Computed values

Compound  Space group  Method  R(450 nm) [%]  R(550 nm) [%]  R(633 nm) [%]  R(650 nm) [%]
MgZn2Ga7  Cmmm  r2SCAN  81  81  81  80
Sr₅Ge₅Si₂  C2/m, #12  r2SCAN  43  38  39  39
La₅RuPb₃  P6₃/mcm, #193  r2SCAN  49  49  50  49
SrCa2MgNi  P4/mmm  r2SCAN  55  55  59  59
Sr3Mg2Ag4  C2/m  r2SCAN  70  75  74  74
Hf₄ZnGaC₂  P6̄m2, #187  r2SCAN  39  37  50  51
Sc₅Ru₄Zn  P4/mmm, #123  r2SCAN  41  43  40  39
CaLaRu₂Sn₂  P4mm, #99  r2SCAN  44  45  49  50
Ba2Ca3Pt2  C2/m  r2SCAN  30  56  58  58
Ca₂Pd₄Sb₃  Cmce, #64  r2SCAN  40  46  52  53
In15GaBi4  P4/mmm  r2SCAN+rVV10  83  82  80  81
Y₅MgIn₆  Immm, #71  r2SCAN  57  56  53  53
Sr₄Ir₂Ga₃  C2/m, #12  r2SCAN  41  46  52  53
IrPd₃Al₄  R3, #146  r2SCAN  42  49  54  54
Hf₅Nb  P6̄2m, #189  r2SCAN  58  61  57  57
HfRh  Pm-3m  r2SCAN  30  27  60  64
Hf₃Cu₄Si₆  I4/mmm, #139  r2SCAN  48  54  57  57
La2Rh2Au3  C2/m  r2SCAN  52  51  50  51
Pd₉AuSn₂  P4/mmm, #123  r2SCAN  58  60  64  64
BaPtBiAs  Cmcm  r2SCAN+rVV10  38  42  47  48
ScRh4ZnGa2  P4/mmm  r2SCAN  44  51  48  48
La₂Ir₃PtGa₄  P4̄m2, #115  r2SCAN  53  52  49  51
Y₆PTe₃S₂  C2/m, #12  r2SCAN+rVV10  23  36  39  38
Y₂PtAu₃Al₄  P4̄m2, #115  r2SCAN  43  52  59  60